Computed values

K2Cr3Te6 (space group C2/m, #12) was studied in r2SCAN+rVV10, where its density equals 4.95 g/cm³, its energy above competing phases equals 4 meV/atom, its cohesive energy equals 3.25 eV/atom and its states at Fermi level equals 0.18 per eV per atom.

Sr4In3Ge (space group Amm2, #38) was studied in DFT (r2SCAN), where its largest atomic moment equals 0.10 μB, its magnetisation equals 0.00 T, its size of the spin polarisation at Fermi level equals 0.00 % and its lead of parallel spins over the best other order equals -15 meV per magnetic atom.

Within DFT (r2SCAN), the (100) face of NbW4 (space group C2/m, #12) is found to have a work function of 3.94 eV.

Within G0W0 from r2SCAN (with r2SCAN's spin-orbit coupling added), tetragonal SrHfO3 (space group I4/mcm, #140) is found to have a calculated least direct gap by G0W0 with spin-orbit coupling of 6.33 eV and a calculated excess of the least direct gap over the band gap by G0W0 with spin-orbit coupling of 0.03 eV.

Within DFT (r2SCAN), Yb3Pd4Ge4 (space group Immm, #71) is found to have a shear modulus of 49 GPa.

The (023) surface of Zr4SiC2 (space group Cmcm) was studied in DFT (r2SCAN), where its surface energy equals 2.01 J/m².

Within DFT (r2SCAN), Sc2MgGe2 (space group P4/mbm, #127) is found to have a phonon-limited resistivity at 300 K along the best direction in r2SCAN, with any correction for spin-orbit coupling of 22.24 μΩ cm.

Within r2SCAN with independent particles and HSE06's gap, Ag2HgO2 (space group P43212) (gap: HSE06, wavelength: 1550, thickness: 500) is found to have a spread of the onset of absorption between polarisations of 0.18 eV, an absorption coefficient at 1550 nm of 0.00 per μm, a limiting solar efficiency of a film 500 nm thick of 14.7 % and an electronic permittivity by independent particles of 6.57.

UHfNb2C4 (space group R3m) was studied in DFT (r2SCAN), where its bulk modulus equals 234 GPa.

Cu2ZnSiTe2S2 (space group Fmm2, #42) was studied in DFT (r2SCAN), where its lattice thermal conductivity in its best direction at 300 K by the Boltzmann equation in r2SCAN equals 5.58 W/(m K).

Within r2SCAN+rVV10, the (041) surface of Ca2LaZn (space group Cmcm) is found to have a surface energy of 0.76 J/m².

Within r2SCAN+DMFT at 600 K with a fixed double counting, paramagnetic, with an assumed rate for phonons, LaFe4Al8 (space group I4/mmm, #139) is found to have a resistivity at 600 K by DMFT of 123 μΩ cm.